Simulation summary

Q: What does harmonic transition-state theory on RPBE//rev-vdW-DF2 give for the reaction Rh(acac)(cod)* + O* → Rh(cyclo[CH2CH2CHCHCH2CHCHCH])(acac)* + OH* on Rh(100) (acac: acetylacetonate, cod: 1,5-cyclooctadiene)?
A: The base-10 logarithm of the per-site forward rate constant in s⁻¹ at 200 °C and unit coverages is 0.6, the base-10 logarithm of the per-site forward rate constant in s⁻¹ at 300 °C and unit coverages is 2.7, the base-10 logarithm of the per-site forward rate constant in s⁻¹ at 400 °C and unit coverages is 4.1 and the log10 of the reverse reaction rate per site in s⁻¹ at unit coverages and 300 °C is 2.5.

Q: What does harmonic transition-state theory on optB88-vdW//rev-vdW-DF2 give for the reaction (CH3)2NNH2* → N(CH3)2* + NH2* on Ru(0001) precovered with 1.9 chd per nm² (1.59 nm² cell, chd: 1,3-cyclohexadiene) (remark: the same calculation in rev-vdW-DF2 missed its lab check on clean surfaces' barriers; may be too fast, as any rise to the separated fragments isn't counted)?
A: The lg(k_fwd/s⁻¹) at 200 °C is 11.6, the lg(k_fwd/s⁻¹) at 300 °C is 11.9 and the lg(k_fwd/s⁻¹) at 400 °C is 12.1.

Q: What does harmonic transition-state theory on RPBE//rev-vdW-DF2 give for the Ir(100) surface reaction Ir(cod)* → Ir(cyclo[CH2CH2CHCHCH2CHCHCH])* + H* (cod: 1,5-cyclooctadiene)?
A: The lg(k_fwd/s⁻¹) at 200 °C is 2.0, the lg(k_fwd/s⁻¹) at 300 °C is 3.9, the lg(k_fwd/s⁻¹) at 400 °C is 5.2 and the log10 of the reverse reaction rate per site in s⁻¹ at unit coverages and 300 °C is 3.6.

Task: estimate the harmonic transition-state theory on optB88-vdW//rev-vdW-DF2 result for the reaction CO* → C* + O* on Mo(110) precovered with 2.3 acac per nm² (1.75 nm² cell, acac: acetylacetonate) (remark: the same calculation in rev-vdW-DF2 missed its lab check on clean surfaces' barriers; the layer has a lower arrangement that the search missed).
Answer: lg(k_fwd/s⁻¹) at 200 °C 4.7, lg(k_fwd/s⁻¹) at 300 °C 5.9, lg(k_fwd/s⁻¹) at 400 °C 6.8 and log10 of the reverse reaction rate per site in s⁻¹ at unit coverages and 300 °C -8.2